* Ti2Ta3Ge3 (P63/mcm): DFT-LDA (remark: doubtful: a reported test of magnetic order or of stability may not show what is said of it) near-Fermi-level density of states (DOS, window half-width ≈ 0.4 eV) 0.806 states/eV per atom
* MnRh4NiGa2 (P4/mmm), neutral Ga vacancy (site 1 of 2), 32-atom cell, from the pure elements: PET-OMat-S (machine-learned potential) formation energy 3.2 eV
* Co2PtNi2Al5(110) slab (P4/mmm), 4.0 Å film: r²SCAN+rVV10 γ_surf 2.3 J/m2
* sodium tellurite (Na2TeO3) (P21/c), substitutional sulfur on the oxygen site (site 3 of 3), 1 in 24: HSE cell parameter a 5.009 Å, unit-cell edge length b 10.44 Å, c-axis lattice parameter 6.988 Å, mean dopant–nearest-neighbour distance 2.337 Å, change in average atomic volume 3.799 %
* Ba2RuAlO6 (R-3m), neutral Al vacancy (site 2 of 2), 40-atom cell: r²SCAN (remark: not the ground state) net μ_spin per cell 9 μ_B, maximum local spin moment 1.646 μ_B
* TiPt4Ni3Si8 (Pm), Co substituting for Pt (site 2 of 4), 1 in 8: GGA-PBEsol substitution energy E_sub 0.4 eV
* MgZn3S3Te (P3m1), neutral missing tellurium atom (next to 4 Zn), 48-atom cell, from the pure elements: HSE (remark: doubtful: it includes the strain energy of another functional's geometry) formation energy 2.2 eV
* Ta8Cr (I4/mmm): MACE-MPA-0 (machine-learned potential) lowest zone-center optical phonon frequency (negative if imaginary) 71.18 cm-1
* alpha-cristobalite GeO2 (P41212), (101) surface, 8.2 Å film: optB86b-vdW (remark: doubtful: it includes the strain energy of another functional's geometry) γ_surf 0.5 J/m2
* BaAg2Te2(010) slab (Pnma), 4.6 Å film: HISS calculated Eg (direct) 2.462 eV
* Ca2Pd3Sb2 (C2/m): HSE near-Fermi-level density of states (DOS, window half-width ≈ 0.4 eV) 0.315 states/eV per atom
* Mo4GaSe8 (I-4m2): r²SCAN (remark: doubtful: the cell's symmetry or starting geometry may have kept it from a lower structure) cell parameter a 7.244 Å, c-axis lattice parameter 10.25 Å